Computed values

crystal, space group, theory, CBM effective mass [m₀]
Fr2LiLuI6, "Fm-3m, no. 225", r2SCAN+rVV10, 1.10